Simulation summary

compound  space group  case  method  partial charge on hydrogen from Bader analysis [e]  QTAIM atomic basin volume of H [Å^3]
tetragonal Ta4N3  No. 139  diffusion of interstitial hydrogen, highest saddle point along the three-dimensional migration path, H adjacent to 2 Ta and 2 N  r2SCAN  -0.39  2.9